Computed values

the study of doping limits (r2SCAN, against HSE06's band edges) run on tetragonal Li3CuGa4S8 (space group P-4) finished: p-type doping limit above the VBM = 0.30 eV, n-type Fermi-level pinning position below the conduction band edge = 1.10 eV
r2SCAN run on orthorhombic Ru7RhGe12 (space group P21212) finished: formation energy from the elements = -0.32 eV atom⁻¹